{"formula": "(2×1)-O/W(110) with 1/2 ML of O at 3-fold sites", "case": "reaction C4H9S* → C4H9* + S* at a full inhibitor layer of butanethiol (bound by BuSH → C4H9S* + ½ H2; 5.3 per nm²), 1.70 nm² cell", "xc": "r2SCAN+rVV10", "Bader charge of the reacting W atom at the transition state [e]": 0.71, "Bader charge of the reacting C atom at the transition state [e]": -0.07, "Bader charge of the reacting S atom at the transition state [e]": -0.72}